r2SCAN gives AgYSr2Se4 (P2/m) a conduction-band effective mass of 0.46 m0.

LDA predicts that Zr3SiO (Cmcm) has a DOS near EF (about ±0.2 eV) of 0.377 states/eV per atom.

When SrCO3 (phase not stated) is measured, the static permittivity is 8.85 (291 K, at 0.2 MHz). PBEsol predicts that SrCO3 (Ama2) has an ε(0) of 8.

HSE06 predicts that MgSnF6 (magnesium hexafluorostannate) (Fm-3m) (at 16 GPa) has a theoretical direct band gap of 8.548 eV.

MACE-MPA-0 (machine-learned potential) gives YSrB2O6 (R-3) a mean atomic volume of 14 Å³ per atom.

r2SCAN predicts that Ti3MgC (Pm-3m) has a DOS near EF (about ±0.2 eV) of 0.556 states/eV per atom, a VRH shear modulus G of 105.5 GPa, a modulus of elasticity (Hill average) of 252.8 GPa, a C11 of 297.6 GPa, a C12 of 60.40 GPa and a C44 of 97.60 GPa.

PET-OMat-S+D3(BJ) (machine-learned potential) gives Al3BN2P2 (P-4m2) (+2.4% biaxial strain in the (001) plane, other dimensions held) a lowest Γ-point phonon frequency excluding acoustic modes (imaginary reported as negative) of 174.0 cm⁻¹.

r2SCAN predicts that MgGeP2 (magnesium germanium phosphide) (P-4m2) has a mean atomic volume of 22 Å³ per atom.